Calculated properties

| formula | system | theory | remark | mean size of the quadrupole coupling C_Q of ¹¹⁵In (over all) [MHz] | mean size of the quadrupole coupling C_Q of ¹¹⁵In (over the 14 bonded to 5 O) [MHz] | mean size of the quadrupole coupling C_Q of ¹¹⁵In (over the 9 bonded to 6 O) [MHz] |
|---|---|---|---|---|---|---|
| amorphous InGaZnO4 generated with a cooling rate of 270 K/ps | 24 In atoms, defect-free, quenched sample 5 | r2SCAN with semicore states | such values missed their lab check, which had only other elements; a learned potential made the glass | 237 | 261 | 191 |